Calculated properties

compound & symmetry & system & theory & remark & Wiedemann–Franz estimate of κe at T = 300 K [W/(m K)] & κ_lat [W/(m K)] & lattice thermal conductivity κl in the absence of isotopic disorder [W/(m K)] & lattice contribution to the thermal conductivity with 100 nm grains [W/(m K)] & lattice heat diffusivity [mm²/s] & heat capacity at constant volume (Cv) [MJ/(m³ K)] & Cv-weighted anharmonic phonon linewidth as % of frequency \\
\hline
CrB-type YGe & Cmcm & at 300 K & r2SCAN meta-GGA & metallic, and in good metals electrons carry most of the heat; the lattice part leaves out scattering by electrons, so may be too high & 26 & 15 & 17 & 11 & 8.8 & 1.74 & 0.53 \\